According to transition-state theory on r2SCAN+rVV10, H2 adsorbed on a full inhibitor layer of bis(dimethylamino)dimethylsilane (bound by SiMe2(NMe2)2 + H* → SiC4H12N* + C2H7N; 2.0 per nm²) on OH-terminated a-MoO₃ (4.1 OH/nm²) as a model for molybdenum native oxide (10 Pa gas pressure, 1.46 nm² cell) (remark: this method missed its lab check on layers' densities and losses; one patch of a glass that a learned potential made) has a log10 of the equilibrium site occupancy (fraction of sites) by the intact molecule at 250 °C, neglecting reactions of -7.5. At the transition-state theory on r2SCAN+rVV10 level, the reaction Mo(CO)6 → Mo(CO)5* + CO* at a full inhibitor layer of methanesulfonic acid (bound by MeSO3H → CH3SO3* + ½ H2; 5.6 per nm²) on clean (100) surface of TiN (10 Pa gas pressure, 1.78 nm² cell) (remark: not checked against measurements; from a constrained structure, not a true saddle; its electronic state is in doubt; with estimated vibrations) shows a lg(A/s⁻¹) for the forward reaction of the adsorbed reactant, T = 250 °C of 10.6 and a log k (base 10, k in s⁻¹) for the surface reaction from the adsorbed state at 250 °C of -54.9.